Compound & Symmetry & Case & Method & Result \\
\hline
NaCl-type uranium monoarsenide & - & substitutional Si impurity at the As site, 1/16 substitution & PET-OMat-S (machine-learned potential) & substitutional energy 1.46 eV \\
Y4TeSe2 & R-3m & - & DFT (LDA) & density of states within about 0.4 eV of the Fermi energy 0.652 states/eV per atom \\